DFT results

Si-decorated (112̄2)[11̄00] symmetric tilt grain boundary in hcp Ru, substitutional at Ru site, 4.23 solute atoms/nm²
functional: r2SCAN
min. Si-Ru interatomic distance, d_min: 2.46 Å
Bader charge of the Si solute: 0.42 e
grain boundary expansion relative to the clean boundary, measured along the boundary normal: -0.05 Å

Ru-site Si in the Σ5 (310)/[001] symmetric tilt GB of RuAl with the CsCl structure, with 3.55 solute atoms per square nanometre
functional: r2SCAN
min. Si-Ru interatomic distance, d_min: 2.32 Å
min. Si-Al interatomic distance, d_min: 2.43 Å
Bader charge of the Si solute: 0.09 e
grain boundary expansion relative to the clean boundary, measured along the boundary normal: 0.06 Å